Computed values

1. Zr₂TiNi in P4/mmm: PET-OMat-S (machine-learned potential) formation energy -0.19 eV/atom
2. YAlCO in R3̄m: SOGGA formation energy -1.65 eV/atom
3. In4NAs2Sb in I-4: DFT (PBEsol) formation energy -0.01 eV/atom
4. In₂Al₃As₅ in R3m: revTPSS (remark: doubtful: it includes the strain energy of another functional's geometry) formation energy -0.32 eV/atom
5. KNa2Au3SbP in R3m: DFT (PBEsol) formation energy -0.39 eV/atom
6. BeMgSe₂ in P4̄m2: DFT (LDA) formation energy -0.96 eV/atom
7. LaScAuSi₂ in I4̄m2: LAK (remark: doubtful: it includes the strain energy of another functional's geometry) formation energy -0.72 eV/atom
8. NiAl₂ in Fm3̄m: PET-OMat-S (machine-learned potential) formation energy -0.44 eV/atom
9. CsGaSbH in P3m1: PET-OMat-S (machine-learned potential) formation energy -0.32 eV/atom
10. Pt₄SeS₃ in I4̄2m: r²SCAN+rVV10 (remark: doubtful: it includes the strain energy of another functional's geometry) formation energy -0.50 eV/atom
11. HfZrBi in I4/mmm: PET-OMAD-S (machine-learned potential) formation energy -0.25 eV/atom
12. LaCu₂Al in R3̄m: PBEsol+D3(BJ) formation energy -0.25 eV/atom